{"formula": "ligand exchange between [MoO3(C2H4NO2)(H2O)]⁻ and C2H5NO2 yielding [MoO3(C2H4NO2)(C2H5NO2)]⁻ and H2O in aqueous solution", "case": "ligand, in any protonation state: glycinate", "xc": "LC-ωPBE-D3(BJ)/SMD//B3LYP-D4 with no outer waters", "remark": "not checked against measurements, and ωB97M-V/SMD's mean absolute error on binding constants is 8.1 log units", "log10 of the equilibrium constant at 25 °C": 1.4}
{"formula": "gaseous SiH(NHMe)⁻", "case": "doublet, anion of: hydrido(methylamido)silicon", "xc": "ωB97X-D3(BJ)", "remark": "more diffuse functions might bind the anion more; the ion is at best metastable", "Si-H distance (center to ligand) [Å]": 1.547, "Si-N distance [Å]": 1.806, "H-Si-N angle [degrees]": 94}
{"formula": "B4-type AlN with 8.33% of its cation sites occupied by B, columnar dopant ordering along the c axis", "case": "stress-free, Al44B4N48 cell", "xc": "DFT-PBEsol", "longitudinal sound speed along c at open circuit [km/s]": 10.92}
{"formula": "bilayer of α-In2Se3-type Ga2S3 (fourfold side down) sliding from AbBcA BcCaB to AbBcA CaAbC stacking", "case": "sites lettered from the bottom, anions in capitals", "xc": "DFT (LDA)", "remark": "not checked against measurements", "lattice constant (fixed at the lone layer's) [Å]": 3.554, "change in the electrostatic potential step (vacuum above minus below) [mV]": -31.5, "switchable 2D polarization (half the magnitude of the change in the vertical dipole per area) [pC/m]": 0.140, "peak interlayer shear stress (out of AbBcA BcCaB stacking) [MPa]": 368}